DFT-r2SCAN predicts that tetragonal Ba2MgS2Br2 (space group I4/mmm, #139) (remark: without LO-TO splitting) has a maximum zone-center phonon frequency (no LO-TO splitting) of 365 cm-1.
DFT-PBEsol gives MgHf2Sn (space group P4/mmm) a Debye temperature from elastic wave velocities of 277.5 K.